Within ωB97M-V//r2SCAN+rVV10 with a CCSD(T) cluster correction, the reaction SiH4(g) + H* → SiH3* + H2(g) (exchange with a surface group; the molecule's Si atom gives one of its own H atoms to the leaving group, and takes the surface's) at a surface Si atom on hydrogen-covered silicon (001) 2×1 surface (2.36 nm² cell) (remark: not checked against measurements) is found to have an activation energy with respect to the adsorbed reactant of 2.63 eV, an apparent barrier referenced to separated reactants of 2.37 eV, a reverse activation energy from the adsorbed products of 2.55 eV and an overall energy barrier including desorption (largest rise from any state to a later one) of 2.63 eV. The reaction GeH4(g) + H* → GeH3* + H2(g) (exchange with a surface group; the molecule's H atom bonds to the surface group's H atom, and the rest of the molecule stays on the surface) at a surface N adatom on H-covered GaN(0001)-2×2 with N adatoms (1.05 nm² cell) was studied in HSE06-D3(BJ)//r2SCAN+rVV10 (remark: not checked against measurements), where its activation energy with respect to the adsorbed reactant equals 1.76 eV, its apparent barrier referenced to separated reactants equals 1.37 eV, its reverse activation energy from an intermediate equals 2.63 eV and its overall energy barrier including desorption (largest rise from any state to a later one) equals 1.76 eV. The reaction Si-O + H2O → Si-OH + H-O of one molecule with one Si-O bond in vitreous Al2SiO5 (at one 1.66 Å bond picked as typical, with the attacked Si bonded to 4 O, and the leaving O to 1 Si and 2 Al at angles of 106° and 116° to the bond) was studied in r2SCAN+rVV10 (remark: barely checked against measurements; a learned potential made the glass; other bonds change too; probably about 0.2 eV too low, to judge by coupled cluster on molecules; the search is unsure in glasses with a metal; the highest of 2 saddles; includes the molecule's move from another atom, where it may react more easily; the attacked bond doesn't fully break; a higher saddle may lie on the way), where its barrier height from the molecule's lowest-energy configuration adjacent to the bond equals 2.17 eV. Within r2SCAN+rVV10, the reaction SiH3Me → SiH2Me* + H* (SiH3Me = methylsilane) on 2×1-reconstructed Ge(100) with both atoms of each dimer terminated by one H apiece (1.28 nm² cell) (remark: this method missed its lab check on barriers) is found to have an energy barrier with respect to the adsorbed state of 1.89 eV and a transition-state energy referenced to the reactants at infinite separation of 1.63 eV. The reaction H2O(g) → OH* + H* (dissociative adsorption) at the two atoms of one dimer (bare Ge and bare Ge) on Si(001)-(2×1) with all other surface sites capped by H (2.36 nm² cell) was studied in ωB97M-V//r2SCAN+rVV10 (remark: r2SCAN+rVV10 missed its lab check on barriers), where its activation energy with respect to the adsorbed reactant equals 0.88 eV, its apparent barrier referenced to separated reactants equals 0.20 eV and its energy barrier of the reverse step equals 1.77 eV. Within HSE06-D3(BJ)//r2SCAN+rVV10, the reaction Ru(EtCp)2 → C14H17Ru* + H* (by C-H scission, and then H2O leaves to the gas, taking the surface's OH with it; Ru(EtCp)2 = bis(ethylcyclopentadienyl)ruthenium) on Cu2O(100) with 5.6 bridging OH per nm² (a model of copper's native oxide) (1.43 nm² cell) (remark: r2SCAN+rVV10 missed its lab check on barriers) is found to have an energy barrier with respect to the adsorbed state of 1.69 eV and a transition-state energy referenced to the reactants at infinite separation of 0.45 eV. Within HSE06-D3(BJ)//r2SCAN+rVV10, the reaction C4H10O3P* + H2O → BuPO3H2 + OH* at a full inhibitor layer of butylphosphonic acid (bound by BuPO3H2 + OH* → PC4H10O3* + H2O; 3.4 per nm²) on amorphous SiO2 with 4.1 OH per nm² (1.45 nm² cell) (remark: r2SCAN+rVV10 missed its lab check on layers' densities and losses; one patch of a glass that a learned potential made; the saddle covers only part of the step; the slab has a lower form; the top comes before the co-reactant splits) is found to have an energy barrier with respect to the adsorbed state of 1.42 eV and a transition-state energy referenced to the reactants at infinite separation of 0.58 eV. The reaction O-H* + SiH4 → O-SiH3* + H2 on amorphous HfO2 with 6.7 OH per nm² (1.19 nm² cell) was studied in r2SCAN+rVV10 (remark: this method missed its lab check on barriers; one patch of a glass that a learned potential made), where its energy barrier with respect to the adsorbed state equals 0.85 eV and its transition-state energy referenced to the reactants at infinite separation equals 0.45 eV. Within RPBE//r2SCAN+rVV10, the etch step (*N)3SiF + H2O(g) → (*N)2SiF(OH) + *NH (H2O breaking the Si-N back bond) on amorphous Si3N4 with 4.3 NH2 and 4.3 NH per nm² (at a site where one Si atom starts bonded to F at 1.59, N at 1.73, N at 1.76, N at 1.78 Å, 1.16 nm² cell) (remark: r2SCAN+rVV10 missed its lab check on barriers; its edge-sharing tetrahedra may be unusually reactive; one patch of a glass that a learned potential made; one site of one small amorphous model; the surface is metastable, as it has a lower form) is found to have a reaction barrier with respect to the adsorbed reactant of 1.14 eV, an energy of the TS referenced to the separated reactants of 0.94 eV and an Eb,rev of 2.00 eV. The reaction O-H* + Hf(MeCp)2Me(OMe) → O-Hf(MeCp)2Me* + MeOH (Hf(MeCp)2Me(OMe) = methoxo(methyl)bis(methylcyclopentadienyl)hafnium) on m-ZrO2(-111) hydroxylated with 4.5 bridging OH nm⁻² (1.33 nm² cell) was studied in HSE06-D3(BJ)//r2SCAN+rVV10 (remark: r2SCAN+rVV10 missed its lab check on barriers; a lower path may exist; includes a rearrangement of the surface), where its energy barrier with respect to the adsorbed state equals 0.65 eV. Within HSE06-D3(BJ)//r2SCAN+rVV10, the etch step CH3F(g) → CH3 (on 1 O) + F (on 2 In) (CH3F breaking its C-F bond) on pristine bixbyite In2O3(111) (1.78 nm² cell) (remark: not checked against measurements) is found to have a reaction barrier measured from the adsorbed initial state of 1.89 eV, a ΔE‡ measured from the separated reactants of 1.32 eV and an Ea (reverse) of 3.36 eV. Within r2SCAN+rVV10, the reaction Si-Si + H2O → Si-OH + H-Si of one molecule with one Si-Si bond in hydrogenated amorphous Si network (H12Si108) in which 10% of the atoms are H (at one 2.35 Å bond picked as typical, with the attacked Si bonded to 4 Si, and the leaving Si to 4 Si at angles of 98°, 100° and 102° to the bond) (remark: barely checked against measurements; a learned potential made the glass; other bonds change too; probably about 0.2 eV too low, to judge by coupled cluster on molecules; the highest of 3 saddles) is found to have a barrier height from the molecule's lowest-energy configuration adjacent to the bond of 0.90 eV. The reaction Mo(CO)6 → Mo(CO)5* + CO* (dissociative adsorption) on uncovered Pt(111) surface (1.07 nm² cell) was studied in r2SCAN+rVV10 (remark: this method missed its lab check on barriers; its electronic state is in doubt), where its activation energy with respect to the adsorbed reactant equals 0.06 eV, its apparent barrier referenced to separated reactants equals -2.89 eV and its energy barrier of the reverse step equals 0.93 eV. Within HSE06-D3(BJ)//r2SCAN+rVV10, the reaction 2 As (top layer) → As2(g) + a dimer vacancy (desorption of a group V dimer) at the two atoms of one dimer (bare As and bare As) on clean Si(001) 2×1 (2.36 nm² cell) (remark: not checked against measurements; its electronic state is in doubt; no saddle was found) is found to have an activation energy of 5.95 eV. The etch step Cl2(g) → Cl (on 1 As) + Cl (on 1 Ga) (Cl2 breaking its Cl-Cl bond) on bare GaAs(110) (1.35 nm² cell) was studied in RPBE//r2SCAN+rVV10 (remark: not checked against measurements; a barrierless path may exist), where its Ea from the initial state of the path equals 0.13 eV, its energy of the TS referenced to the separated reactants equals -0.09 eV and its Eb,rev equals 1.98 eV. Within r2SCAN+rVV10, the etch step *NbOCl + *Cl → NbOCl2(g) (the Nb is an adatom, and takes Cl from the terrace) on Nb(110) + 4.9 Cl nm⁻² (terrace) (1.23 nm² cell) (remark: not checked against measurements; the saddle may be that of another motion) is found to have an activation energy of 0.70 eV and a reverse activation energy from the adsorbed products of 0.28 eV.